Calculated properties

## RbPbBr2Cl (space group I4/mcm)
r2SCAN+rVV10 results
band centre from the valence band top (filled shells, Br 4p): -2.36 eV
electrons per atom (filled shells, Cl 3p): 5.6
band centre from the valence band top (filled shells, Cl 3p): -2.67 eV

## BaAc2I8 (space group C2/m)
r2SCAN+rVV10 results
band centre from the valence band top (filled shells, I 5p): -1.55 eV

## AuAlTe2 (space group Cc)
r2SCAN+rVV10 results
band centre from the valence band top (filled shells, Te 5p): -2.95 eV

## K2UAs2Se6 (space group P-1)
r2SCAN+rVV10 results
band centre from the valence band top (filled shells, As 4s): -10.29 eV
electrons per atom (filled shells, As 4p): 2.7
electrons per atom (filled shells, Se 4p): 4.5
band centre from the valence band top (filled shells, Se 4p): -2.29 eV

## Rb2ThSe3 (space group C2/m)
r2SCAN+rVV10 results
band centre from the valence band top (filled shells, Se 4p): -0.95 eV

## Rb2BeSiTe4 (space group Fddd)
r2SCAN+rVV10 results
band centre from the valence band top (filled shells, Te 5p): -1.96 eV

## CsLiTlCl3 (space group P21/m)
r2SCAN+rVV10 results
band centre from the valence band top (filled shells, Cl 3p): -1.74 eV

## Pb6SeS5 (space group C2/m)
r2SCAN+rVV10 results
band centre from the valence band top (filled shells, S 3p): -2.75 eV

## HgGa2Se2 (space group R-3m)
r2SCAN+rVV10 results
band centre from the valence band top (filled shells, Se 4p): -3.28 eV

## ThS2Br2 (space group C2/m)
r2SCAN+rVV10 results
band centre from the valence band top (filled shells, Br 4p): -2.53 eV

## NaAgBiCl6 (space group C2/c)
r2SCAN+rVV10 results
band centre from the valence band top (filled shells, Cl 3p): -1.91 eV

## Mn3Ge5Br16 (space group Cm)
r2SCAN+U+rVV10 results
band centre from the valence band top (filled shells, Br 4p): -2.44 eV

## CsTl2MnBr5 (space group I4/mcm)
r2SCAN+U+rVV10 results
band centre from the valence band top (filled shells, Mn 3d): -3.24 eV
electrons per atom (filled shells, Br 4p): 5.5
band centre from the valence band top (filled shells, Br 4p): -1.65 eV

## Y(SH)2Cl (space group P21/m)
r2SCAN+rVV10 results
band centre from the valence band top (filled shells, Cl 3p): -2.84 eV

## Cs8Ga11Cl (space group R-3c)
r2SCAN results
band centre from the valence band top (filled shells, Cl 3p): -4.30 eV

## K3PaSn2Te6 (space group C2/m)
r2SCAN+rVV10 results
band centre from the valence band top (filled shells, Sn 5s): -5.49 eV
electrons per atom (filled shells, Sn 5p): 1.8
electrons per atom (filled shells, Te 5s): 1.7
band centre from the valence band top (filled shells, Te 5s): -10.49 eV
electrons per atom (filled shells, Te 5p): 4.6
band centre from the valence band top (filled shells, Te 5p): -1.93 eV

## RbCeZnTe3 (space group Cmcm)
r2SCAN+rVV10 results
band centre from the valence band top (filled shells, Zn 3d): -7.46 eV
electrons per atom (filled shells, Te 5s): 1.8
band centre from the valence band top (filled shells, Te 5s): -10.91 eV
electrons per atom (filled shells, Te 5p): 4.8
band centre from the valence band top (filled shells, Te 5p): -2.31 eV

## TlAgFe2I8 (space group C2/m)
r2SCAN+U+rVV10 results
band centre from the valence band top (filled shells, Fe 3d): -5.72 eV
electrons per atom (filled shells, I 5p): 5.4
band centre from the valence band top (filled shells, I 5p): -1.85 eV

## RbKMoSe4 (space group P21/m)
r2SCAN+rVV10 results
band centre from the valence band top (filled shells, Se 4p): -1.95 eV

## Ag2MnSiSe4 (space group Pmn21)
r2SCAN+rVV10 results
band centre from the valence band top (filled shells, Se 4p): -3.09 eV

## Tl2InGaTe4 (space group I-42m)
r2SCAN+rVV10 results
band centre from the valence band top (filled shells, Te 5p): -2.21 eV

## BaPuCl6 (space group R-3)
r2SCAN+U results
band centre from the valence band top (filled shells, Cl 3p): -1.28 eV

## MgHgSi2As4 (space group I-4)
r2SCAN results
band centre from the valence band top (filled shells, As 4p): -2.67 eV

## In5Br4Cl (space group R-3m)
r2SCAN+rVV10 results
band centre from the valence band top (filled shells, Cl 3p): -3.72 eV